Crystal	Space group	Case	lab value	Theory	Remark	Result
V2RuNi3	P4/mmm	-	-	PET-OMat-S (machine-learned potential)	-	formation energy per atom -0.06 eV atom⁻¹
simple cubic Si	-	input structure in space group R3̄m	Si (adamantine, Fd-3m): band gap 1.12 eV (300 K)	rev-vdW-DF2	-	calculated E_gap 0.00 eV
Pb3Mg2Se2Te3	R3m	-	-	DFT-PBEsol	-	me* 0.20 m_0
AgNiS₂	P6₃/mmc	-	-	DFT-PBEsol	-	lattice parameter along the a axis 3.321 Å; unit-cell parameter c 14.13 Å; ρ 5.674 g/cm³; average nearest-neighbor distance ⟨dNN⟩ 2.277 Å
Br₆GaSc	Fm3̄m	-	-	LAK	-	cell volume per atom 35.3 A^3/atom
Br₆InTi	R3̄	-	-	SevenNet-l3i5 (machine-learned potential)	-	incompressibility 16 GPa
CdHfO₃	R3̄	-	-	B1WC	-	calculated smallest valence-to-conduction band gap at the same k-point 4.490 eV
HgPb₂S₆Sn₃	C2/m	-	-	N12-SX	-	onset of the high-absorption region (α ≥ 10/μm) 1.360 eV; reflectivity at 589 nm 47.28 %; 589 nm refractive index 4.833; extinction coefficient k at 589 nm 1.626; 193 nm refractive index 0.974; extinction coefficient k at 193 nm 2.091
ZnSnSSe	P63mc	+1% biaxial strain in the (0001) plane	-	rev-vdW-DF2	-	harmonic average of the effective mass of holes over crystal directions 0.575 m_0; total energy per atom referenced to zero strain 1.206 meV per atom; average in-plane stress (tensile positive) 0.799 GPa
CSi4	Imm2	-	-	DFT-r2SCAN	-	cell volume per atom 15.6 A^3/atom
Ir3PdCu2	P4mm	-	-	BEEF-vdW	-	average DOS within approximately ±0.2 eV of the Fermi level 1.133 states/eV per atom
C₉H₃I₂NO₂S	C2/c	-	-	rVV10	doubtful	harmonic average of the effective mass of holes over crystal directions 4.420 m_0